crystal, symmetry, case, functional, remark, surface energy [J/m2]
Ru₁₆FeSi₁₅(100) surface, Fm-3m, -, r²SCAN, -, 2.44
Ga₂Na₂S₃(10-1) surface, C2/m, -, r2SCAN+rVV10, -, 0.54
SnNb(10-11) surface, P6₃/mmc, -, r²SCAN, perhaps lowered by a distortion, 0.27
CuGePSe, R3m, (11-20) surface, r²SCAN, -, 0.56